Bi₅SbSe₃Te₆ [Cm, #8] by rVV10 => Voigt–Reuss–Hill shear modulus 18.27 GPa, polycrystalline Young's modulus (Hill) 46.17 GPa, Poisson's ratio (Hill) 0.264
MoFe4 [I4/m], (110) surface, 13.5 Å film by PBEsol+DMFT => largest local d moment surviving at long times in the paramagnet 2.296 Bohr magnetons, maximum short-time (τ = 0) d-shell moment 2.625 Bohr magnetons
In-Ga-Bi compound In₆GaBi₂ [C2/m, #12], (110) face, 9.3 Å thick film by LDA => density of electronic states g(E) within roughly 0.2 eV on either side of the Fermi level 0.446 states/eV per atom
potassium actinium lanthanum sulfide (K₂AcLaS₄) [P2/m, #10], Ba_La defect, 1 out of 4 by HSE06 (remark: doubtful) => net μ_spin per cell 1 Bohr magnetons